Computed values

[GGA-PBEsol] Sc5Rh6Ga [Immm]: ΘD (elastic) = 387.2 K
[PET-OMAD-S (machine-learned potential)] Pb2CdHgSn4Se8 [P2/m]: ΘD (elastic) = 187.5 K
[GGA-PBEsol] PtAu5Cu6 [Immm]: ΘD (elastic) = 270.5 K
[r2SCAN meta-GGA] Zr4CS [P2/m]: ΘD (elastic) = 403.8 K
[PET-OMat-S (machine-learned potential)] Sr2GaSiN [P2_1/m]: ΘD (elastic) = 327.6 K
[HSE06 hybrid DFT] MgGaAlSe2TeS [P1]: ΘD (elastic) = 250.3 K
[PET-OMat-S (machine-learned potential)] LiAgHgBr4 [I-4]: ΘD (elastic) = 100.0 K
[r2SCAN meta-GGA] RuBC [Amm2]: ΘD (elastic) = 745.6 K